Computed values

* a Ge dangling bond (backed by two Si and one Ge) near the interface of SiO2 on relaxed Si0.75Ge0.25(001), 1.4 Å into the Si0.75Ge0.25 from interface 1, total charge 0, reaction: Ge• + H2 → Ge-H + H: HISS (remark: one path at one site in one model; an end point may not be fully relaxed; the same calculation in HSE06 missed its lab check) reaction energy from isolated reactants to isolated products 1.39 eV